First-principles data

amorphous InGaZnO4 of low density (5.24 g/cm³), Ga atom (bonded to 4 O; 3.99 Å from the defect) at an O vacancy (charge 0; the missing O was bonded to 1 In, 1 Ga and 1 Zn; nearest metals Ga at 1.5 Å, In at 1.9 Å, Zn at 3.0 Å, Zn at 3.4 Å and Zn at 3.7 Å) / HSE06 on r²SCAN geometries (remark: such values missed their lab check; a learned potential made the glass; the sign means little, as η is near 1) / NQCC C_Q for Ga-71: -18.6 MHz